Calculated properties

[rev-vdW-DF2] tetragonal zirconium trialuminide, point defect V_Al⁰ (site 1 of 3), 40-atom cell, Al-rich (remark: doubtful: it includes the strain energy of another functional's geometry): formation enthalpy = 1.90 eV
[PBE+D3(BJ)] antifluorite Rb2Te (space group Fm-3m), neutral Te vacancy, 24-atom cell, Te-rich: formation enthalpy = 3.60 eV
[PBE] ZnCdGaAl3O8 (space group R3m), neutral F interstitial, 28-atom cell, from the pure elements (remark: doubtful: it includes the strain energy of another functional's geometry): formation enthalpy = 1.42 eV
[PET-MAD-S 1.6 (machine-learned potential)] hexagonal Laves phase zirconium dialuminide, point defect C_i⁰, 36-atom cell, Al-rich: formation enthalpy = 1.79 eV
[PBE] ordered Zr0.25Ti0.75Si (space group Pm, #6), point defect Zr_Ti⁰ (site 2 of 3), 32-atom cell, from the pure elements (remark: doubtful: it includes the strain energy of another functional's geometry): formation enthalpy = 0.05 eV
[LDA] Al2PAs (space group P-4m2), neutral P vacancy, 32-atom cell, from the pure elements (remark: doubtful: it includes the strain energy of another functional's geometry): formation enthalpy = 4.44 eV
[PBE+D3] indium monotelluride (InTe) (space group P6_3/mmc, #194), point defect V_Te⁰, 32-atom cell, Te-rich (remark: doubtful: it includes the strain energy of another functional's geometry): formation enthalpy = 2.07 eV
[PBE] CuBiOTe (space group P4/nmm, #129), point defect Bi_Te⁰, 32-atom cell, from the pure elements: formation enthalpy = 1.05 eV
[rev-vdW-DF2] TaNbS3Se (space group P3m1), neutral Se vacancy, 24-atom cell, from the pure elements: formation enthalpy = 2.08 eV
[PBE+D3(BJ)] Ga2AlP2As (space group P3m1, #156), point defect Ga_i⁰, 24-atom cell, from the pure elements (remark: doubtful: it includes the strain energy of another functional's geometry): formation enthalpy = 3.36 eV
[r2SCAN] Ti2PtNiSi2 (space group Pmn2_1, #31), point defect V_Pt⁰, 24-atom cell, from the pure elements: formation enthalpy = 3.09 eV
[PBE] ordered Ta0.25Nb0.75N (space group P-6m2, #187), point defect V_N⁰ (next to 6 Nb), 32-atom cell, from the pure elements (remark: doubtful: it includes the strain energy of another functional's geometry): formation enthalpy = 2.83 eV